Task: estimate the HSE06 (partly with r2SCAN force constants) + T-matrix and Boltzmann transport result for an Al-on-C substitution (Al<sub>C</sub>) in 4H-SiC (Al_C(h) in 4H, charge state +3, 2 unpaired e⁻, off-center, interstitial–vacancy-pair-like, phonon scattering by free carriers omitted, orientationally averaged) (remark: the same calculation in r2SCAN missed its lab check on dopants that give free carriers; the defect's scattering is probably a little low; leaves out scattering by the defect's spin or reorientation; from a small supercell, whose images affect the defect strongly).
Answer: defect density required to reduce the lattice thermal conductivity by 10% at 300 K 1.7e+18 per cm³ and defect density required to reduce the lattice thermal conductivity by 50% at 300 K 3.5e+19 per cm³